Q: What does r²SCAN+U+rVV10 give for FeMoO4Cl (P4/nmm) (remark: has imaginary modes; without LO-TO splitting)?
A: The highest zone-center phonon is 987 cm-1.

Task: estimate the r2SCAN result for AgAlCr4Se8 (F-43m, No. 216) (remark: without LO-TO splitting).
Answer: highest zone-center phonon 321 cm-1